According to rev-vdW-DF2, InB5N6 (space group Cm) (remark: doubtful) has a hole conductivity effective mass (directional harmonic mean) of 1.201 m_0.

At the DFT-PBE level, MoO9W2 (space group No. 65) (remark: doubtful) shows a hole conductivity effective mass (directional harmonic mean) of 1.755 m_0.

At the DFT-r2SCAN level, ordered Na0.5Li0.5S (space group No. 194) (+0.75% biaxial strain in the (0001) plane) shows a hole conductivity effective mass (directional harmonic mean) of 0.839 m_0, an elastic strain energy of 0.579 meV atom⁻¹ and an average in-plane stress (tensile positive) of 0.597 GPa.

According to LAK, rocksalt SSr (+2% uniaxial strain along [001]) has a hole conductivity effective mass (directional harmonic mean) of 0.611 m_0, an elastic strain energy of 3.407 meV atom⁻¹ and a uniaxial stress σ (positive in tension) of 2.062 GPa.